{"formula": "monolayer CdCl₂ on monolayer HfSe₂ (parallel, AbC BcA stacking)", "case": "sites labeled bottom to top, uppercase for anions and lowercase for cations, strained to the same lattice parameter", "xc": "optB86b-vdW", "remark": "not checked against measurements; sensitive to the choice of valence shells", "E_rel (reference: AbC AbC stacking) [meV per unit cell]": 9.74, "spacing of the atomic planes bounding the van der Waals gap [Å]": 3.116}